First-principles data

- NbPtGa [F-43m]: GGA-PBEsol ΔHf -0.6 eV atom⁻¹
- Mn2WSi [Ama2]: MACE-MPA-0 (machine-learned potential) ΔHf -0.2 eV atom⁻¹
- Tl₂MnSnS₄ [No. 121]: DFT-LDA (remark: doubtful: it includes the strain energy of another functional's geometry) ΔHf -0.4 eV atom⁻¹
- Zr₃Pb [No. 194]: r²SCAN ΔHf -0.2 eV atom⁻¹
- Al₃P₂N [No. 119]: DFT-LDA ΔHf -0.8 eV atom⁻¹
- TiZr3 [Pmm2]: rVV10 (remark: doubtful: it includes the strain energy of another functional's geometry) ΔHf 0.1 eV atom⁻¹
- Au₂SnCuIn₂ [No. 5]: DFT-LDA (remark: doubtful: it includes the strain energy of another functional's geometry) ΔHf 0.0 eV atom⁻¹
- BaScAgTe₃ [No. 63]: PET-MAD-S 1.6 (machine-learned potential) ΔHf -1.4 eV atom⁻¹